r2SCAN meta-GGA run on Zn4S2SeTe (Amm2) (remark: without LO-TO splitting) finished: highest optical phonon frequency at Γ = 292 cm-1
PET-OMAD-S (machine-learned potential) run on alpha-Ti (remark: without LO-TO splitting) finished: highest optical phonon frequency at Γ = 228 cm-1